{"formula": "cubic diamond (C)", "case": "pair made of Mg at a substitutional site and Be at a substitutional site, charge -1, spin 1/2, about Cs symmetry, nucleus: C with 4 C at 1.50 to 1.55 Å, 1.5 Å from the atom with the most spin, mean of 2 alike", "xc": "HSE06", "principal ¹³C hyperfine value (smallest in size) [MHz]": -8.73, "principal ¹³C hyperfine value (middle in size) [MHz]": -14.6, "principal ¹³C hyperfine value (largest in size) [MHz]": -15.6, "core-polarization part of the isotropic ¹³C hyperfine coupling [MHz]": 0.43}